First-principles data

In replacing Ge (In_Ge) (next to 1 Ge and 3 P) in Ge₃AsP₂ (C2/m, no. 12) (1 of 18 replaced) was studied in SCAN+rVV10 (remark: doubtful: it includes the strain energy of another functional's geometry), where its ΔE_sub equals 0.30 eV. Sn replacing Al (Sn_Al) (site 3 of 3) in NbIr₄Al₅ intermetallic (P4/mmm, no. 123) (1 of 20 replaced) was studied in OFR2 (remark: doubtful: it includes the strain energy of another functional's geometry), where its ΔE_sub equals 2.97 eV. Within DFT-r2SCAN, S replacing Te (S_Te) (8-fold site) in Ni₆GeTe₂ (I4mm, no. 107) (1 of 8 replaced) is found to have a ΔE_sub of -0.34 eV. Within BLYP, Cl substituting for P in rock-salt InP (Fm-3m) (1 in 16) (remark: doubtful: it includes the strain energy of another functional's geometry) is found to have a ΔE_sub of -2.57 eV. Within MS0, Se replacing Br (Se_Br) in Sr₃AsClBr₂ (P4/mmm, no. 123) (1 of 8 replaced) (remark: doubtful: it includes the strain energy of another functional's geometry) is found to have a ΔE_sub of 1.75 eV. Within DFT-PBEsol, Y replacing Sc (Y_Sc) in LaScAl₂ intermetallic (Fm-3m, no. 225) (1 of 8 replaced) is found to have a ΔE_sub of -0.02 eV. Au replacing P (Au_P) in chalcopyrite-type CuPN₂ (1 of 8 replaced) was studied in DFT-PBEsol, where its ΔE_sub equals 6.38 eV. Within MACE-MPA-0+D3(BJ) (machine-learned potential), Cd substituting for Zn in AgZn2AlS4 (I-42m) (1 in 8) is found to have a ΔE_sub of 0.39 eV. Within DFT (LDA), Co substituting for Si in NiSi2 (Fm-3m) (1 in 32) (remark: doubtful: it includes the strain energy of another functional's geometry) is found to have a ΔE_sub of -0.66 eV. Al replacing Hg (Al_Hg) in HgZn₂SSe₂ (P3m1, no. 156) (1 of 4 replaced) was studied in AM05 (remark: doubtful: it includes the strain energy of another functional's geometry), where its ΔE_sub equals -0.72 eV. Co replacing Ta (Co_Ta) in TaTe₄ (tantalum telluride) (C2/c, no. 15) (1 of 6 replaced) was studied in DFT-HSE06 (remark: doubtful: it includes the strain energy of another functional's geometry), where its ΔE_sub equals 1.53 eV. Ga replacing Sn (Ga_Sn) in SrCaPd₄Sn₂ intermetallic (P-6m2, no. 187) (1 of 8 replaced) was studied in DFT-PBEsol, where its ΔE_sub equals 0.19 eV.